Crystal & Case & Theory & Remark & Adsorption energy E$_{ads}$ (negative = exothermic) [eV] \\
\hline
H$_2$O/a-HfO$_2$ (6.7 F nm⁻²) & undissociated, 0.84 molecules/nm² & r2SCAN+rVV10 & not checked against measurements; one small patch, and a learned potential made the glass; the surface is metastable, as it has a lower form; a bond of the surface opens & -1.36 \\